First-principles data

With MVS, we obtain for TiBi₂ (101) (I4/mcm) (film thickness 11.2 Å) a calculated band gap of 0.0 eV.